{"formula": "Sc₂GaSb", "sg": "Cmcm, orthorhombic", "xc": "MACE-MPA-0 (machine-learned potential)", "cell volume per atom [Å³/atom]": 23.1}
{"formula": "Ta5Nb3Mn4In4", "sg": "I4mm", "case": "at 7.5 GPa", "xc": "GGA-PBEsol", "589 nm reflectivity [%]": 59.98, "real refractive index (589 nm)": 4.371, "589 nm extinction coefficient": 3.853, "real refractive index (193 nm)": 1.377, "193 nm extinction coefficient": 2.837}
{"formula": "Mg₂CdZn₂Se₅", "sg": "I4̄m2, tetragonal", "xc": "PET-OMat-S (machine-learned potential)", "cell volume per atom [Å³/atom]": 26.1}
{"formula": "Bi2TaAsO8", "sg": "P2/c", "xc": "GGA-PBEsol", "conduction-band effective mass [m_0]": 0.76}
{"formula": "Co₃Pt₂Cu", "sg": "C2/m, monoclinic", "case": "biaxially strained by -0.75% in the (001) plane", "xc": "r²SCAN", "cell volume per atom [Å³/atom]": 12.6}
{"formula": "NpAsS", "sg": "P4/nmm", "case": "+1.5% biaxial strain in the (001) plane, other dimensions held", "xc": "LDA", "electronic DOS in a window of about ±0.2 eV centered on the Fermi energy [states/eV per atom]": 1.998, "spin polarization around the Fermi energy [%]": 86.94, "largest atomic spin magnetic moment [Bohr magnetons]": 3.257}
{"formula": "FeCoNi₆", "sg": "Pmm2, orthorhombic", "xc": "GGA-PBEsol", "cell volume per atom [Å³/atom]": 10.5}
{"formula": "NbPt2Al3", "sg": "P4/mmm", "xc": "rMS-RPBEl", "formation enthalpy [eV atom⁻¹]": -0.80}
{"formula": "Ag₂SnBiTe₄", "sg": "Imma, orthorhombic", "case": "ordering with Imma symmetry, 62% of pairs unlike", "xc": "GGA-PBEsol", "electronic DOS in a window of about ±0.4 eV centered on the Fermi energy [states/eV per atom]": 0.403, "energy per atom referenced to the P2/m atomic arrangement [meV/atom]": 55.21}
{"formula": "SnS", "sg": "P21/m", "case": "-2% biaxial strain in the (001) plane", "xc": "rev-vdW-DF2", "theoretical VBM–CBM gap [eV]": 0.00, "experiment": "unstrained SnS (Pnma): band gap = 1.1 eV"}
{"formula": "Mg₃CdZn₂Se₆", "sg": "Cm, monoclinic", "xc": "PET-MAD-S 1.6 (machine-learned potential)", "formation enthalpy [eV atom⁻¹]": -1.14}
{"formula": "CaCoAgSi2", "sg": "I-4m2", "case": "on the lattice of CaCoCuSi2", "xc": "LDA", "total magnetic moment per atom [μB per atom]": 0.03}